Simulation summary

non-crystalline HfO$_{2}$ with 6.7 surface OH groups per square nanometer, reaction O-H* + GaCl3 → O-GaCl2* + HCl, in-plane cell area 1.19 nm², pressure of the gas 10 Pa by transition-state theory on HSE06-D3(BJ)//r²SCAN+rVV10 (remark: r2SCAN+rVV10 missed its lab check on sticking probabilities; a lower path may exist; an upper limit; includes a surface proton's move; one patch of a glass that a learned potential made; the products lie above the transition state; the saddle covers only an earlier part of the step; with estimated vibrations) -> Arrhenius activation energy of the reaction from the adsorbed state at 250 °C 1.20 eV, log10 of the forward rate constant from the adsorbed state (s⁻¹) at 250 °C 0.7